| formula | space group | system | theory | remark | result |
|---|---|---|---|---|---|
| monoclinic CaSb3 | C2/m | neutral O at an interstitial site (O_i), 32-atom simulation cell | DFT-r2SCAN | doubtful: the cells may differ in a second way, such as a distortion that only some of them made, so their differences needn't come from the stated change | density of states within about 0.4 eV of the Fermi energy 0.124 states/eV per atom |
| tetragonal HfTi5Nb2N8 | I4/mmm | substitutional Mo impurity at the Ti site (Mo_Ti) (site 1 of 2), 1-in-10 replacement | DFT-HSE06 | - | density of states within about 0.4 eV of the Fermi energy 0.324 states/eV per atom |
| hexagonal Mg3Sc3Rh2 | P-62m | neutral Sc monovacancy (V_Sc), 24-atom simulation cell | DFT-r2SCAN | - | density of states within about 0.4 eV of the Fermi energy 0.669 states/eV per atom |
| C15 TaV2 | Fd-3m | - | WC | - | density of states within about 0.4 eV of the Fermi energy 1.293 states/eV per atom |
| Zr2WMoC4 | P2/m | neutral Zr-on-Mo antisite, 32-atom cell | DFT-PBEsol | - | density of states within about 0.4 eV of the Fermi energy 0.314 states/eV per atom |
| trigonal InBi4Te7 | P-3m1 | neutral Bi monovacancy (V_Bi) (site 1 of 2), 36-atom simulation cell | DFT (LDA) | doubtful: the average over energy may be far from the value at the Fermi level itself, and can even change the other way | density of states within about 0.4 eV of the Fermi energy 0.229 states/eV per atom |
| Ba3AlSb2O9 | P-3m1 | S substituting for O (next to 2 Sb), 1 in 18 | DFT-PBEsol | - | density of states within about 0.4 eV of the Fermi energy 0.068 states/eV per atom |
| Hf5Al11 | P4mm | neutral Al vacancy (site 4 of 7), 32-atom cell | vdW-DF3-opt1 | - | density of states within about 0.4 eV of the Fermi energy 0.402 states/eV per atom |
| CsCl-type MnPd | - | substitutional Na impurity at the Pd site (Na_Pd), 1-in-16 replacement | GAM | - | density of states within about 0.4 eV of the Fermi energy 0.562 states/eV per atom; total spin magnetic moment of the cell 0.000 Bohr magnetons; largest single-site spin moment (m_max) 4.185 Bohr magnetons |
| monoclinic Au4In | C2/m | neutral Au monovacancy (V_Au), 30-atom simulation cell | HSE03 | - | density of states within about 0.4 eV of the Fermi energy 0.262 states/eV per atom |
| monoclinic SnGe | Cm | substitutional P impurity at the Ge site (P_Ge) (site 4 of 4), 1-in-16 replacement | optB88-vdW | - | density of states within about 0.4 eV of the Fermi energy 0.232 states/eV per atom |
| tetragonal NbAgIn2 | P4/mmm | neutral Nb self-interstitial (Nb_i), 32-atom simulation cell | r2SCAN+D3(BJ) | - | density of states within about 0.4 eV of the Fermi energy 0.408 states/eV per atom |